Calculated properties

O6RuSr2Ti (#123), Ba substitutional on Sr (BaSr), 1-in-8 replacement by DFT-PBE -> lattice constant a 5.624 angstrom, c lattice constant 3.908 angstrom, avg. dopant–NN distance (12 neighbors) 2.835 angstrom, relative change in volume per atom 0.840 %
BiTeI (P3m1), sheet, 3 layers by DFT (LDA) -> calculated min. direct gap 0.987 eV; vs observed: bulk BiTeI (P-3m1): band gap = 0.38 eV
InGaSe2 (R3m), sheet, 3 layers by DFT-r2SCAN -> calculated min. direct gap 1.129 eV
BGaInN3 (#176) by rev-vdW-DF2 -> formation energy -0.3 eV atom⁻¹
NaCl-type strontium oxide(110) surface, thickness t = 5.4 Å by HSE06@PBE -> calculated band gap 2.5 eV; vs observed: bulk SrO (Fm-3m): band gap = 5.8 eV
copper(311) surface (#225), thickness t = 14.0 Å by DFT-PBEsol -> mean density of states in a window of roughly ±0.2 eV centred on EF 0.324 states/eV per atom
Al3As2P (P3m1) by DFT-PBEsol -> calculated maximum bandgap in the neighbourhood of the Fermi energy 1.263 eV, calculated E_gap (HOMO-LUMO) 1.263 eV
SnO2 (I4/m), (100) surface, 16.2 Å film by DFT-r2SCAN -> calculated band gap 0.9 eV; vs observed: bulk SnO2 (rutile, P42/mnm): band gap = 3.6 eV (single crystal)
LiZn (#123), neutral Zn vacancy (VZn), periodic cell with 32 atoms by DFT-PBEsol -> mean density of states in a window of roughly ±0.4 eV centred on EF 0.299 states/eV per atom
SSeSi (#156), freestanding sheet, 1 monolayer by r²SCAN+rVV10 (remark: doubtful) -> EA 5.2 eV
Cd6SSe2Te3 (#8) by SevenNet-l3i5 (machine-learned potential) -> bulk modulus B0 39 GPa
CdZnS2 (P3m1), (11-20) surface, 4.0 Å film by AM05 (remark: doubtful: it includes the strain energy of another functional's geometry) -> surface formation energy 0.3 J/m²
hafnium trisulfide (#11), Ta substitutional on Hf (TaHf), (001)-oriented, in-plane biaxial strain of +1.5%, 1 of 8 sites doped by mBJ -> M_tot per cell 1 μ_B, maximum local spin moment 0.561 μ_B
C3Hf2NZr2(11-20) surface (#166), thickness t = 4.9 Å by DFT (LDA) (remark: doubtful: it includes the strain energy of another functional's geometry) -> surface formation energy 4.0 J/m²
rhenium ditelluride(110) surface (#205), thickness t = 9.2 Å by optB86b-vdW -> workfunction 4.7 eV
Bi2InSbTe6 (#8), freestanding sheet, thickness of 2 layers by PBE+D3(BJ) -> cleavage energy Ecl 0.5 J/m²